Calculated properties

- Ga$_2$AlPN$_2$ (P3m1): WC (remark: doubtful: it includes the strain energy of another functional's geometry) formation enthalpy -0.39 eV/atom
- Hf$_2$ZrN$_4$ (C2/m): r2SCAN-L (remark: doubtful) harmonic mean of the directional hole effective masses 0.690 m₀
- aluminum monosulfide (AlS) (R$\bar{3}$m): r2SCAN+rVV10 V/N 21.8 Å³/atom
- GeSb$_2$Se$_2$Te$_2$ (R$\bar{3}$m), +1% biaxial strain in the (10-10) plane: DFT (LDA) V/N 26.4 Å³/atom
- 1T-palladium diselenide, +2.25% shear strain between [0001] and [1-100]: hybrid DFT (HSE06) calculated band gap 0.00 eV [measured: unstrained PdSe2 (distorted pyrite-type orthorhombic, Pbca): band gap = 0.4 eV]
- LaYAl2In2 (P-3m1): DFT (PBEsol) (remark: without LO-TO splitting) ω$_{max}$(Γ) 283 cm^-1
- MgZn$_2$Te$_3$ (Cmc2$_1$): MACE-MPA-0 (machine-learned potential) formation enthalpy -0.63 eV/atom
- ScRh$_2$Si$_2$ (Fmmm): PBEsol+DMFT highest long-lived on-site d-electron moment in the paramagnetic (PM) phase 0.048 Bohr magnetons, max. d-shell μ$_{inst}$ 1.164 Bohr magnetons, quasiparticle mass enhancement factor m*/m$_b$ 1.035